DFT results

* orthorhombic Y3BiTe (space group Pnma): r2SCAN+rVV10 number of electrons in occupied 5s states per Te atom 1.6, centre of gravity of the occupied Te 5s states with respect to the Fermi energy -12.70 eV, number of electrons in occupied 5p states per Te atom 4.4, centre of gravity of the occupied Te 5p states with respect to the Fermi energy -4.48 eV
* cubic BaAu4Sn12 (space group Im-3), recoil-free γ-ray resonance absorption by tin-119: r2SCAN δ(Sn) relative to CaSnO3 or SnO2 2.23 mm/s, quadrupole splitting ΔE_Q of Sn 0.74 mm/s, tin electric field gradient (V_zz) -8.38 ×10²¹ V/m², (V_xx − V_yy)/V_zz at the Sn site 0.62